{"formula": "orthorhombic Cs2LiLaB2O6", "sg": "Pbcm, no. 57", "xc": "r²SCAN shifted to the HSE06 gap", "onset of direct absorption at 1 per μm [eV]": 6.38, "calculated onset above band gap [eV]": 0.30, "onset of direct absorption at 10 per μm [eV]": 7.02, "direct absorption at 589 nm [per μm]": 0.00, "efficiency of an ideal solar cell 0.5 μm thick by direct absorption [%]": 0.0}